Calculated properties

tetragonal Cd<sub>3</sub>SiO<sub>5</sub> (tricadmium silicate) [P4<sub>2</sub>/mcm]
functional: r2SCAN
remark: no self-trapped carrier was found
stabilization energy due to electron self-trapping: 0.00 eV